deprotonation of aqueous [V(H2O)6]³⁺ to give [V(OH)(H2O)5]²⁺ and H⁺ | PBE0-D3(BJ)/SMD//B3LYP-D4 with no outer waters and a literature proton hydration energy (remark: the same calculation in ωB97M-V/SMD missed its lab check; the method's mean absolute error on like measurements is 4.1 log units) | acidity constant pK_a at 25 °C -5.4
reaction C3H8NO2⁺(aq) ⇌ C3H7NO2(aq) + H⁺(aq), ligand, in any protonation state: β-alaninate | LC-ωPBE-D3(BJ)/SMD//B3LYP-D4 with no outer waters and a literature proton hydration energy (remark: the same calculation in ωB97M-V/SMD missed its lab check; the method's mean absolute error on like measurements is 3.8 log units) | acidity constant pK_a at 25 °C 5.9
aqueous-phase deprotonation step [Cu(OH)(H2O)] → [Cu(OH)2]⁻ + H⁺ | ωB97M-V/SMD//B3LYP-D4 with no outer waters and a literature proton hydration energy (remark: this method missed its lab check; the method's mean absolute error on like measurements is 4.1 log units) | acidity constant pK_a at 25 °C 8.7 | Δ_rG° at 25 °C 49.7 kJ mol⁻¹
aqueous equilibrium [Ce(NH3)(H2O)8]³⁺ ⇌ [Ce(NH3)(OH)(H2O)6]²⁺ + H2O + H⁺ | ωB97M-V/C-PCM//B3LYP-D4 with no outer waters and a literature proton hydration energy (remark: the same calculation in ωB97M-V/SMD missed its lab check) | acidity constant pK_a at 25 °C 1.6
acid–base equilibrium [Rh(OH)(H2O)5]²⁺ ⇌ H⁺ + [Rh(OH)2(H2O)4]⁺ in aqueous medium | DLPNO-CCSD(T)/CBS//B3LYP-D4 plus ωB97M-V/SMD solvation with no outer waters and a literature proton hydration energy (remark: the same calculation in ωB97M-V/SMD missed its lab check; the method's mean absolute error on like measurements is 4.4 log units) | acidity constant pK_a at 25 °C 0.4
the aqueous equilibrium C2H4N3⁺ ⇌ C2H3N3 + H⁺, ligand, in any protonation state: 1,2,4-triazole | ωB97M-V/SMD//B3LYP-D4 with no outer waters and a literature proton hydration energy (remark: this method missed its lab check; the method's mean absolute error on like measurements is 3.0 log units) | acidity constant pK_a at 25 °C -1.4 | Δ_rG° at 25 °C -8.0 kJ mol⁻¹
the aqueous equilibrium [MoO2(C3H2O4)(OH)(H2O)]⁻ ⇌ [MoO3(C3H2O4)(H2O)]²⁻ + H⁺, ligand, in any protonation state: malonate | r²SCAN-D4/SMD//B3LYP-D4 with 12 explicit outer waters (remark: the same calculation in ωB97M-V/SMD missed its lab check; the method's mean absolute error on like measurements is 2.6 log units) | acidity constant pK_a at 25 °C -0.8
aqueous reaction of [Ge(C2H4NO2)(OH)4]⁻ with H2O to give [Ge(C2H4NO2)(OH)5]²⁻ and H⁺, ligand, in any protonation state: glycinate | PBE0-D3(BJ)/SMD//B3LYP-D4 with no outer waters and a literature proton hydration energy (remark: the same calculation in ωB97M-V/SMD missed its lab check; the method's mean absolute error on like measurements is 4.1 log units) | acidity constant pK_a at 25 °C 21.1